Computed values

Calculations on Cs2ZnC2O6 (#166) with r2SCAN+rVV10 yield a NN C–O separation of 1.29 angstrom, a NN Zn–O separation of 2.12 angstrom and a NN Cs–O separation of 2.92 angstrom.
With r²SCAN, we obtain for ZnAuSr4 (#123) an E_f of -0.3 eV/atom.
Calculations on Cr3Mn3Ni16Si7 (R3m) with r²SCAN yield an unscreened plasma frequency of 1.64 eV, an rms Fermi velocity ⟨v_F²⟩^(1/2) of 1.50 ×10⁵ m/s, a ρ·λ of 31.2 ×10⁻¹⁶ Ω m², a minimum plasma energy ħω_p of 1.62 eV, a ħω_p (max) of 1.64 eV and a ρλ product along the best axis of 30.8 ×10⁻¹⁶ Ω m².
Calculations on V4C2P (Cmcm) with r²SCAN yield an interband ε2 at 3 eV of 14 and an interband ε2 at 5 eV of 11.